DFT results

Formula & Space group & Functional & Bulk modulus K [GPa] \\
\hline
Ti$_4$TaNb$_3$Ru$_8$ & R$\bar{3}$m & MACE-MPA-0 (machine-learned potential) & 206 \\
Sc$_2$TeS & R3m & PET-OMAD-S (machine-learned potential) & 84 \\
RbF$_2$ & I4/mmm & DFT (PBEsol) & 22 \\
Ag$_3$InGa$_3$ & P6$_3$/mmc & DFT (PBEsol) & 76 \\
IrCo8Ni3 & P3m1 & PET-OMat-S (machine-learned potential) & 168 \\
LuAu$_3$ & Pmmn & r2SCAN meta-GGA & 124 \\
Hf$_2$CSe & P6$_3$/mmc & DFT (PBEsol) & 174 \\
Ni3Pt3Al2 & Fmmm & r2SCAN meta-GGA & 220 \\
LaY$_5$N$_6$ & C2/m & DFT (PBEsol) & 162 \\
Y$_2$PTe & R$\bar{3}$m & DFT (PBEsol) & 79 \\
CaLaZn & I4mm & SevenNet-l3i5 (machine-learned potential) & 22 \\
ZrNi$_5$Al$_4$ & P4/mmm & EAM (force field) & 93 \\